DFT results

- CaInO₂ in R-3m, No. 166: r2SCAN, for the best-conducting or the mean polarisation threshold energy for interband transitions to give ε″ = 1 (most conductive or averaged polarisation) 4.23 eV, energy of the first plasmon for the polarisation of highest conductivity or averaged over polarisations 1.48 eV
- Al₃Se₄ in P-3m1, No. 164: r2SCAN+rVV10, for the best-conducting or the mean polarisation threshold energy for interband transitions to give ε″ = 1 (most conductive or averaged polarisation) 0.95 eV, energy of the first plasmon for the polarisation of highest conductivity or averaged over polarisations 1.57 eV